DFT results

## BNiW in Cmcm
PET-OMat-S (machine-learned potential) results
bulk elastic modulus: 280 GPa